Simulation summary

Calculations on Sc13N15 (space group I4mm) with r2SCAN meta-GGA yield an atomic volume of 13 Å³ per atom.
Calculations on K2Na4Ca18O21 (space group P-3m1) with r²SCAN+rVV10 yield an E_form of -2.8 eV/atom.
With r²SCAN+rVV10, we obtain for Ge7Se12Cl4 (space group P-4) a net magnetic moment μ of 0.0 Bohr magnetons per atom.
With DFT (PBEsol), we obtain for LaTi3VN5 (space group Pmmn) a net magnetic moment μ of 0.0 Bohr magnetons per atom.
Calculations on GaZr4Sn3Te2Se2 (space group P21/m) with r2SCAN meta-GGA yield an atomic volume of 23 Å³ per atom.
Calculations on Sr4W3O13 (space group P-1) with HSE06 hybrid DFT yield a computed bandgap of 4.1 eV.
Calculations on NaAg2Mg2Ga3S8 (space group P2) with HSE06 hybrid DFT yield an E_form of -0.9 eV/atom.
With an optimally tuned hybrid (PBE-based, with a spin-orbit correction), we obtain for sodium teflate (space group P1) a computed difference between the minimum direct gap and the fundamental gap with the optimally tuned hybrid functional of 0.00 eV.
With r²SCAN+rVV10, we obtain for GaAlTe2 (space group P63mc) an atomic volume of 31 Å³ per atom.
With r2SCAN meta-GGA, we obtain for CdZn3In4Ge4N12 (space group P1) an atomic volume of 13 Å³ per atom.
Calculations on Cs2LiGe3As (space group P213) with evGW0 yield a computed bandgap of 2.9 eV.
Calculations on PbGeClF3 (space group P213) with HSE06 hybrid DFT yield a computed bandgap of 5.2 eV.